First-principles data

| Formula | Space group | Case | Method | Remark | Result |
|---|---|---|---|---|---|
| ordered HfTa<sub>2.5</sub>Nb<sub>0.5</sub>C<sub>3</sub> | R3m | distant dopant pair | hybrid DFT (HSE06) | - | electronic density of states near the Fermi level (within about 0.4 eV) 0.322 states/eV per atom |
| PtPdS<sub>4</sub> | P2<sub>1</sub>/c | - | PBEsol+DMFT | - | max. long-lived d moment (PM state) 0.000 Bohr magnetons; max. instantaneous d moment 0.825 Bohr magnetons |
| Au<sub>8</sub>Ag | I4/mmm | - | EAM (force field) | - | bulk modulus B 160 GPa |
| Sc5SbBi4 | Immm | neutral Sc vacancy (site 2 of 3), 30-atom cell | OFR2 | - | electronic density of states near the Fermi level (within about 0.4 eV) 0.337 states/eV per atom |
| RbCrVCl<sub>6</sub> | - | slab cut parallel to the (11-20) plane, ~9 Å thick, outermost Cl replaced by I | DFT (PBEsol) | - | average distance from each atom to its closest neighbor 2.473 Å; vertical distance between the top and bottom atoms 9.977 Å; distance from a substituted site to the nearest host atom in the film 2.562 Å |
| RhPd | P-3m1 | - | DFT (PBEsol) | - | electronic density of states near the Fermi level (within about 0.2 eV) 1.890 states/eV per atom; average Fermi velocity 2.718 10⁵ m/s |
| Ba<sub>4</sub>Sr<sub>8</sub>MgIn<sub>3</sub> | I4mm | - | hybrid DFT (HSE06) | doubtful: it includes the strain energy of another functional's geometry | formation energy per atom -0.20 eV/atom |
| (100) Pt<sub>7</sub>Ag<sub>4</sub> surface | C2/m | d<sub>slab</sub> = 8.9 Å | DFT (r2SCAN) | - | electronic density of states near the Fermi level (within about 0.2 eV) 0.856 states/eV per atom |